Simulation summary

Br4 Mn1 Rb2 (I4/mmm), cesium incorporated on the rubidium sublattice (Cs_Rb), 1 in 8 / DFT-HSE06 / calculated widest gap near the Fermi level 4.549 eV / calculated gap between filled and empty levels 4.549 eV / net spin moment of the cell 0.000 μB / largest spin moment on one atom 4.619 μB
In4AsSb3 (P-1), neutral Sb-on-As antisite, 32-atom cell / SCAN+rVV10 / density of states within about 0.4 eV of the Fermi level 0.530 states/eV per atom
Ba3 O5 Si1 (I4/mcm), lithium incorporated on the silicon sublattice (Li_Si), 1 in 4 / DFT-r2SCAN / net spin moment of the cell 3 μB / largest spin moment on one atom 0.459 μB
Nb2 Ta6 Ti1 (P-3m1), (10-10) facet, 8.0 Å film / HSEsol / work function 3.9 eV
Au2Cu2SnSb (I4mm) / DFT-HSE06 / density of states within about 0.4 eV of the Fermi level 0.272 states/eV per atom
Ag3 K1 Te2 (C2/m), (100) facet, 15.7 Å film / DFT-PBEsol / ionization potential 3.8 eV
Hg2 S2 Se1 Zn1 (Cm), antimony incorporated on the sulfur sublattice (Sb_S) (site 4 of 4), 1 in 12 / r²SCAN+SOC (remark: doubtful: it includes the strain energy of another functional's geometry) / substitution energy 2.1 eV
As1 Cu1 Na2 (Cmcm) / PET-MAD-S 1.6 (machine-learned potential) / shear modulus (Hill average) 19.73 GPa / Young's modulus (Hill average) 49.11 GPa / Poisson's ratio (Hill average) 0.244 / longitudinal speed of sound in a polycrystal 3.960 km/s / transverse speed of sound in a polycrystal 2.304 km/s / elastic Debye temperature 277.6 K
Cd1 Hg6 S5 Se1 Te1 (Cm) / DFT-HSE06 / energy of mixing from CdHg6SeTe6 and CdHg6SeS6 in the Imm2 structure 9.489 meV/atom
Bi1 Sb1 Se1 Te2 (Cm), two-dimensional (2D) nanosheet, 1 layer / PBE0@PBE / calculated smallest direct gap 1.923 eV
Pd2 Ti1 Zn3 (P4mm), (110) facet, 9.0 Å film / DFT-HSE06 / calculated band gap 0.0 eV
Al5 Sc6 Zn1 (Cmmm), neutral aluminum-site vacancy (V_Al) (site 3 of 3), 36-atom cell / HISS / density of states within about 0.4 eV of the Fermi level 0.395 states/eV per atom